DFT results

r²SCAN run on amorphous InGaZnO4 quenched at 270 K/ps, O atom (bonded to 2 In, 1 Ga and 1 Zn; to 1 In, 1 Ga and 1 Zn without the defect; 2.81 Å from the defect) at interstitial H (charge -1; as H on metal; nearest metals In at 1.8 Å, In at 2.8 Å, Zn at 3.1 Å, Ga at 3.1 Å and Zn at 3.3 Å) (remark: such values missed their lab check; a learned potential made the glass; usually not the lowest form at this charge) finished: ¹⁷O quadrupole coupling constant (C_Q) = 2.44 MHz, ηQ = 0.36